Simulation summary

When ordered Rb0.5K0.5Br3 (space group P2/m, monoclinic) (gap: HSE06, wavelength: 589, thickness: 500) is calculated with r²SCAN with spin-orbit coupling, by independent particles and with the shift to HSE06's gap, the difference in optical absorption threshold between polarizations including spin-orbit interaction is 0.56 eV, the α at 589 nm with spin–orbit interaction is 0.00 per μm, the solar cell efficiency limit η_max at 500 nm absorber thickness including spin-orbit interaction is 1.7 %, the ion-clamped dielectric constant (independent-particle approximation, SOC included) is 3.90 and the Vd (with SOC) is 8.7. We ran r²SCAN with spin-orbit coupling, by independent particles and with the shift to G0W0's gap on MgTeCl6 (space group R3) (gap: G0W0, wavelength: 230, thickness: 500) and found that its difference in optical absorption threshold between polarizations including spin-orbit interaction is 0.00 eV, its solar cell efficiency limit η_max at 500 nm absorber thickness including spin-orbit interaction is 0.0 %, its ion-clamped dielectric constant (independent-particle approximation, SOC included) is 3.94 and its Vd (with SOC) is 20.2. We ran r²SCAN with spin-orbit coupling, by independent particles and with the shift to HSE06's gap on Hg6(PF6)Te4F3 (space group R3) (gap: HSE06, wavelength: 589, thickness: 500) and found that its difference in optical absorption threshold between polarizations including spin-orbit interaction is 0.00 eV, its α at 589 nm with spin–orbit interaction is 0.00 per μm, its ion-clamped dielectric constant (independent-particle approximation, SOC included) is 3.99 and its Vd (with SOC) is 10.8.